Calculated properties

Compound; System; Theory; Remark; Quadrupole coupling C_Q of ⁶⁷Zn [MHz]; Field-gradient asymmetry η
amorphous InGaZnO4 of low density (4.75 g/cm³); "Zn atom (bonded to 4 O; 2.26 Å from the defect) at an O vacancy holding one H (charge -1; as H on metal; the missing O was bonded to 1 In, 1 Ga and 2 Zn; nearest metals Zn at 1.7 Å, Ga at 2.0 Å, Zn at 2.3 Å, In at 2.5 Å and Zn at 3.2 Å)"; r²SCAN; "such values missed their lab check; a learned potential made the glass; it may ionize in a larger cell; metals trap two of the electrons, and in HSE06 such forms are almost never as stable as charge +1"; 20.6; 0.80